First-principles data

[Boltzmann transport at a constant relaxation time (r2SCAN's bands fitted to HSE06's, with spin-orbit coupling)] ZnGaAlGeN4 (Pc), temperature: 300, bands: hse06, doping: 19: Seebeck coefficient at 300 K and a hole concentration of 10¹⁹ cm⁻³ in the constant relaxation time approximation = 444 μV/K, conductivity effective mass m*c for 10¹⁹ cm⁻³ p-type doping at 300 K = 1.82 mₑ, Nv*K* for 10¹⁹ holes/cm³ at T = 300 K = 2.3, power factor S²σ at optimal hole doping at 300 K for a relaxation time of 10 fs = 15.3 μW/(cm K²), best-axis power factor S²σ at optimal hole doping at 300 K for a relaxation time of 10 fs = 17.2 μW/(cm K²), thermoelectric power factor (PF) anisotropy ratio, best/worst axis, with hole doping optimised for the best axis (T = 300 K) = 1.3
[Boltzmann transport at a constant relaxation time (r2SCAN's bands fitted to HSE06's, with spin-orbit coupling)] CuCdAuSiTe₄ (I4̄), temperature: 300, bands: hse06, doping: 19: Seebeck coefficient at 300 K and a hole concentration of 10¹⁹ cm⁻³ in the constant relaxation time approximation = 210 μV/K, conductivity effective mass m*c for 10¹⁹ cm⁻³ p-type doping at 300 K = 0.40 mₑ, Nv*K* for 10¹⁹ holes/cm³ at T = 300 K = 1.3, power factor S²σ at optimal hole doping at 300 K for a relaxation time of 10 fs = 4.9 μW/(cm K²), best-axis power factor S²σ at optimal hole doping at 300 K for a relaxation time of 10 fs = 5.0 μW/(cm K²), thermoelectric power factor (PF) anisotropy ratio, best/worst axis, with hole doping optimised for the best axis (T = 300 K) = 1.1
[Boltzmann transport at a constant relaxation time (r2SCAN's bands fitted to HSE06's, with spin-orbit coupling)] Cu₄ZrSe₄ (P4̄3m), temperature: 300, bands: hse06, doping: 19: Seebeck coefficient at 300 K and a hole concentration of 10¹⁹ cm⁻³ in the constant relaxation time approximation = 543 μV/K, conductivity effective mass m*c for 10¹⁹ cm⁻³ p-type doping at 300 K = 1.43 mₑ, Nv*K* for 10¹⁹ holes/cm³ at T = 300 K = 10.4, power factor S²σ at optimal hole doping at 300 K for a relaxation time of 10 fs = 47.6 μW/(cm K²), best-axis power factor S²σ at optimal hole doping at 300 K for a relaxation time of 10 fs = 47.6 μW/(cm K²), thermoelectric power factor (PF) anisotropy ratio, best/worst axis, with hole doping optimised for the best axis (T = 300 K) = 1.0
[Boltzmann transport at a constant relaxation time (r2SCAN's bands fitted to HSE06's, with spin-orbit coupling)] PtGeTe (Pca2₁), temperature: 300, bands: hse06, doping: 19: Seebeck coefficient at 300 K and a hole concentration of 10¹⁹ cm⁻³ in the constant relaxation time approximation = 219 μV/K, conductivity effective mass m*c for 10¹⁹ cm⁻³ p-type doping at 300 K = 0.23 mₑ, Nv*K* for 10¹⁹ holes/cm³ at T = 300 K = 3.5, power factor S²σ at optimal hole doping at 300 K for a relaxation time of 10 fs = 28.4 μW/(cm K²), best-axis power factor S²σ at optimal hole doping at 300 K for a relaxation time of 10 fs = 35.6 μW/(cm K²), thermoelectric power factor (PF) anisotropy ratio, best/worst axis, with hole doping optimised for the best axis (T = 300 K) = 1.3
[Boltzmann transport at a constant relaxation time (r2SCAN's bands fitted to HSE06's, with spin-orbit coupling)] Mg₂Ni₃O₈ (P6₃mc), temperature: 300, bands: hse06, doping: 19: Seebeck coefficient at 300 K and a hole concentration of 10¹⁹ cm⁻³ in the constant relaxation time approximation = 503 μV/K, conductivity effective mass m*c for 10¹⁹ cm⁻³ p-type doping at 300 K = 3.76 mₑ, Nv*K* for 10¹⁹ holes/cm³ at T = 300 K = 1.5, power factor S²σ at optimal hole doping at 300 K for a relaxation time of 10 fs = 10.8 μW/(cm K²), best-axis power factor S²σ at optimal hole doping at 300 K for a relaxation time of 10 fs = 12.9 μW/(cm K²), thermoelectric power factor (PF) anisotropy ratio, best/worst axis, with hole doping optimised for the best axis (T = 300 K) = 2.0
[Boltzmann transport at a constant relaxation time (r2SCAN's bands fitted to HSE06's, with spin-orbit coupling)] NaLiTlSb (P4/nmm), temperature: 300, bands: hse06, doping: 19: Seebeck coefficient at 300 K and a hole concentration of 10¹⁹ cm⁻³ in the constant relaxation time approximation = 389 μV/K, conductivity effective mass m*c for 10¹⁹ cm⁻³ p-type doping at 300 K = 0.20 mₑ, Nv*K* for 10¹⁹ holes/cm³ at T = 300 K = 32.3, power factor S²σ at optimal hole doping at 300 K for a relaxation time of 10 fs = 72.9 μW/(cm K²), best-axis power factor S²σ at optimal hole doping at 300 K for a relaxation time of 10 fs = 79.9 μW/(cm K²), thermoelectric power factor (PF) anisotropy ratio, best/worst axis, with hole doping optimised for the best axis (T = 300 K) = 1.3